DFT (r2SCAN) run on tetragonal BaSr2Mg3 (P4/mmm, no. 123) finished: width of hyperbolic range = 0.00 eV, mean interband ε2 from 800 to 2500 nm = 22
DFT (r2SCAN) run on rhombohedral Fe3Co2Al3 (R3m, no. 160) (remark: metallic, and in good metals electrons carry most of the heat) finished: bulk over shear modulus = 1.94, longitudinal sound speed = 6.48 km/s, transverse sound speed = 3.58 km/s, mean sound speed = 3.99 km/s, Debye temperature = 526 K, minimum lattice thermal conductivity = 1.5 W/(m K)
DFT (r2SCAN) run on CaPtGa (Pnma) finished: permittivity at 633 nm (ε1) = -2.4, permittivity at 633 nm (ε2) = 14
DFT (r2SCAN) run on orthorhombic AgCrTiS4 (I2_12_12_1, no. 24) finished: electrons per atom (filled shells, Ag 4d) = 9.7, band centre from the valence band top (filled shells, Ag 4d) = -3.80 eV, electrons per atom (filled shells, Cr 3d) = 4.7, band centre from the valence band top (filled shells, Cr 3d) = -2.48 eV, electrons per atom (filled shells, Ti 3d) = 2.5, band centre from the valence band top (filled shells, Ti 3d) = -3.37 eV
r2SCAN+rVV10 run on BaCaZnSb2 (Cmc21) finished: elastic constant (C44) = 16.7 GPa, elastic constant (C55) = 27.9 GPa, elastic constant (C66) = 41.8 GPa
DFT (r2SCAN) run on trigonal CaScPt2Ga2 (P-3m1, no. 164) finished: reflectance (450 nm) = 46 %, reflectance (550 nm) = 52 %, reflectance (633 nm) = 61 %, reflectance (650 nm) = 60 %
r2SCAN+rVV10 run on monoclinic Ba3Pd4Bi2 (C2/m, no. 12) finished: mean Bader charge (Ba) = 1.24 e, mean Bader charge (Pd) = -0.69 e, mean Bader charge (Bi) = -0.48 e
DFT (r2SCAN) run on orthorhombic Li2CaMg10 (Fmmm, no. 69) finished: mean Bader basin volume (Li) = 4.1 Å³, mean Bader basin volume (Ca) = 17.9 Å³, mean Bader basin volume (Mg) = 24.0 Å³
r2SCAN+rVV10 shifted to the HSE06 gap run on monoclinic Ho(NO3)3 (P2_1/c, no. 14) finished: refractive index at long wavelengths = 1.70, electronic permittivity = 2.89, refractive index at 589 nm = 1.73, birefringence at long wavelengths = 0.125, birefringence at 589 nm = 0.134, Abbe number = 39
DFT (r2SCAN) run on monoclinic FrTa(PO4)2 (C2/m, no. 12) finished: energy above hull = 0.0 meV/atom, density = 4.73 g/cm³, formation energy with spin-orbit coupling = -2.673 eV/atom
DFT (r2SCAN) run on orthorhombic Ni5AlB2 (Immm, no. 71) finished: resistivity times mean free path along worst axis = 18.8 ×10⁻¹⁶ Ω m²
DFT (r2SCAN) run on tetragonal ScGa2Sn (P4/mmm, no. 123) finished: resistivity times mean free path along worst axis = 9.77 ×10⁻¹⁶ Ω m²
r2SCAN+rVV10 run on orthorhombic La4GeBiN (Cmcm, no. 63) finished: mean Bader charge (La) = 1.39 e, mean Bader charge (Ge) = -2.01 e, mean Bader charge (Bi) = -1.77 e, mean Bader charge (N) = -1.77 e
DFT (r2SCAN) run on blödite (Na2Mg(SO4)2·4H2O) finished: electron mass (at 17° from c) = 0.51 m_e, electron mass (across that direction) = 0.54 m_e
r2SCAN+rVV10 run on C7H6O4S3 (P21/c) finished: energy above hull = 262 meV/atom, cohesive energy = 4.75 eV/atom, density = 1.79 g/cm³
DFT (r2SCAN) run on cubic KSbF6 (potassium hexafluoroantimonate) (Ia-3, no. 206) finished: quadrupole coupling size (Sb) = 11.4 MHz, highest NQR line (Sb) = 3.43 MHz, field gradient Vzz (F) = 15.4 ×10²¹ V/m², field gradient's asymmetry (F) = 0.04